oxygen on Nb(110), after 30 L of O2 at 400 K
functional: kinetic Monte Carlo on the mean of r2SCAN and BEEF-vdW
remark: a bulk oxide is more stable
oxygen surface coverage: 0.86 ML

oxygen on Zn(0001)
functional: the mean of r2SCAN and BEEF-vdW
adsorption energy of oxygen at a coverage of 1/4 ML: -1.78 eV
differential O chemisorption energy (1/4 → 1/2 ML): -1.34 eV
differential adsorption energy of oxygen on going from 1/2 to 1 monolayer: 1.30 eV
ΔWF at 1/4 ML coverage: 1.45 eV
ω⊥ of adsorbed O at θ = 1/4 ML: 417 cm⁻¹
energy of interchanging the first and second layers of the O-covered surface: 0.00 eV atom⁻¹

O/W/Mo/W(110) at +1% strain
functional: RPA (VASP, free layers: 3, layers: 6)
differential adsorption energy of oxygen on going from 1/2 to 1 monolayer: -3.62 eV

Σ11(113) boundary of iridium with C solute in interstice 1
functional: r2SCAN (our DFT code, on a learned potential's structure, mesh ang: 28, transmission mesh ang: 130)
RA product: 0.508 fΩ m²

Se for Si in the film (site 13, with 6 Ti and 1 Si as neighbours) at a contact of amorphous Ti0.50Si0.50 on Si, sample 8
functional: r2SCAN (VASP, relaxed, k points: 4)
E_seg (bulk → site): -2.00 eV
shift in the Schottky barrier for electrons: 0.049 eV
excess volume introduced by the dopant: 3.50 Å3

Mo Σ3(111) GB + V_Mo (tight site, 2× cell)
functional: r2SCAN (our DFT code, on a learned potential's structure, lead ang: 30, mesh ang: 28, transmission mesh ang: 130)
RA product: 0.848 fΩ m²

Si hopping along Si³⁺-O-Si⁴⁺ at a Si(110)/SiO2 interface, model D (across 7: Si-O-Si 127°) at -3.0% strain
functional: r2SCAN (VASP, relaxed, arrangements: 3)
formation energy with respect to the atom in crystalline silicon: 4.66 eV

oxygen adsorbed on Ni(111) after dosing 3 L O₂ at 350 K
functional: r2SCAN (VASP)
differential E_ads(O) at final coverage: -2.59 eV
average adsorption energy per O atom: -2.62 eV

O adsorbed on monolayer Pd on Os(0001)
functional: RPA (GPAW, free layers: 2, layers: 4)
differential adsorption energy of oxygen on going from 1/2 to 1 monolayer: 0.91 eV

elementary He diffusion step along the O–Si⁴⁺–O linkage around site 20 (θ(Si–O–Si) = 137°, 133°) at the model C Si(110)–SiO₂ interface
functional: HSE06 hybrid DFT
formation energy with respect to the atom in crystalline silicon: -1.24 eV

Cu Σ27(115) GB (form 2) + S_i (site 1)
functional: r2SCAN (VASP, on a learned potential's structure, cutoff ev: 450, mesh ang: 32)
per-defect segregation energy: -0.22 eV

O–Si⁴⁺–O hop of Sb around site 105 (∠Si–O–Si = 144° and 167°) in a-SiO₂ with one VO
functional: r2SCAN (CP2K, relaxed, mesh: 1, repeats: 2x1x1, spin orbit: False)
energy difference for the hop (final minus initial): -0.770 eV

single Ge hop via Si⁰-Si²⁺-O (Si(001)/SiO₂ interface, model A, entry #38, r(Si-Si) = 2.34 Å, θ(Si-O-Si) = 143°)
functional: r2SCAN (CP2K, on a learned potential's structure, mesh: 2)
formation energy with respect to the atom in crystalline silicon: 5.10 eV

O adsorbed on monolayer Rh on Ag(111)
functional: RPA (VASP)
adsorption energy of oxygen at a coverage of 1/4 ML: -2.68 eV

Σ5(310) GB in Mo with interstitial O at site 1
functional: r2SCAN (our DFT code, on a learned potential's structure, mesh ang: 32)
per-defect segregation energy: -1.74 eV

Σ3 (110) twist grain boundary in Cu with substitutional O at the tight site
functional: r2SCAN meta-GGA
volume expansion per unit boundary area: 0.528 Å
RA product: 0.601 fΩ m²

oxygen on a monolayer of Rh on Os(0001) at +1.6% strain
functional: BEEF-vdW (Quantum ESPRESSO, free layers: 2, k points: 12, layers: 4)
adsorption energy of oxygen at a coverage of 1/4 ML: -1.74 eV
ΔWF at 1/4 ML coverage: 0.96 eV

H₃Si-GeH₃ bond activation by insertion of BCl
functional: CCSD(T) at the basis limit
energy of the insertion transition state relative to the free reactants: 57.58 kJ mol⁻¹
reaction energy ΔE: -207.87 kJ mol⁻¹
singlet–triplet gap of the inserting species: 247.59 kJ mol⁻¹

oxygen on a monolayer of Pt on Pd(111) at +4% strain
functional: r2SCAN (VASP, free layers: 3, k points: 12, layers: 6)
adsorption energy of oxygen at a coverage of 1/4 ML: -1.61 eV
differential O chemisorption energy (1/4 → 1/2 ML): -1.07 eV
differential adsorption energy of oxygen on going from 1/2 to 1 monolayer: 0.05 eV

a-Ti₀.₅₀(Si,Ge)0.50/Si₀.₅Ge₀.₅ interface model 4 with Ga_Ge in plane 4 (site 3, first shell of 1 Ge and 3 Si)
functional: a tunnelling model on HSE06 + SOC
base-10 logarithm of the contact resistivity in Ω·cm²: -9.27

As_Si in the film at the a-Ti₀.₅₀Si₀.₅₀/Si interface (sample 6, site 1, neighbors: 2 Ti, 4 Si)
functional: a tunnelling model on HSE06 + SOC
base-10 logarithm of the contact resistivity in Ω·cm²: -9.33

S-doped Mo Σ7(123) grain boundary (interstitial site 1)
functional: r2SCAN (CP2K, on a learned potential's structure, f shell: True, mesh ang: 28, transmission mesh ang: 130)
RA product: 0.966 fΩ m²

phosphorus interstitial at site 1 (1 Ti, 2 Ge and 4 Si neighbours) in an amorphous Ti₀.₅₀(Si,Ge)0.50 contact layer on Si₀.₅Ge₀.₅ (sample 14)
functional: HSE06 (VASP, unrelaxed, k points: 2)
E_seg (bulk → site): 2.28 eV
shift in the Schottky barrier for electrons: 0.095 eV

atomic oxygen on the Tc monolayer supported on Ir/Re(0001) at a strain of +6%
functional: BEEF-vdW (VASP, free layers: 2, k points: 12, layers: 6)
adsorption energy of oxygen at a coverage of 1/4 ML: -3.83 eV
ΔWF at 1/4 ML coverage: 0.21 eV

Σ3(112) tungsten grain boundary with hydrogen in interstice 3 and silicon replacing the host atom at the tight site
functional: r2SCAN (our DFT code, on a learned potential's structure, mesh ang: 24, spin orbit: True)
per-defect segregation energy: -0.1 eV

H₃Si-NH₂ bond activation by insertion of SiH₂
functional: CCSD(T) at the basis limit
complex binding energy: 94.08 kJ mol⁻¹
energy of the insertion transition state relative to the free reactants: -42.19 kJ mol⁻¹
reaction energy ΔE: -217.10 kJ mol⁻¹

oxygen adsorbed on Pt(111) with a subsurface Ir layer
functional: r2SCAN (our DFT code, four layers)
adsorption energy of oxygen at a coverage of 1/4 ML: -1.07 eV
differential O chemisorption energy (1/4 → 1/2 ML): -0.67 eV

As for Si in plane 1 (site 1, with 2 Ge and 2 Si as neighbours) at a contact of amorphous Ti0.33(Si,Ge)0.67 on Si0.5Ge0.5, sample 2
functional: HSE06 + SOC
E_seg (bulk → site): -1.07 eV
shift in the Schottky barrier for electrons: -0.259 eV

phosphorus dopant replacing silicon at site 8 of atomic plane 4 (coordinated by 4 Si) at the interface between silicon and amorphous Ti₀.₅₀Si₀.₅₀, wide sample 1
functional: HSE06 (VASP, unrelaxed)
E_seg (bulk → site): -0.26 eV
shift in the Schottky barrier for electrons: -0.362 eV

oxygen adsorbed on Rh(111) after dosing 30 L O₂ at 400 K
functional: kinetic Monte Carlo on r2SCAN (VASP)
oxygen surface coverage: 0.38 ML

C_Si in the film at the a-Ti₀.₅₀Si₀.₅₀/Si interface (sample 7, site 11, neighbors: 7 Ti, 2 Si)
functional: HSE06 + SOC
E_seg (bulk → site): -0.37 eV
shift in the Schottky barrier for electrons: 0.04 eV

Sb for Si in plane 1 (site 2, with 2 Ti and 2 Si as neighbours) at a contact of amorphous Ti0.50Si0.50 on Si, sample 10
functional: r2SCAN meta-GGA
excess volume introduced by the dopant: 4.29 Å3
residual ΔE after dopant removal: 0.0011 eV
unrecovered volume change after removing the dopant (magnitude): 0.074 Å3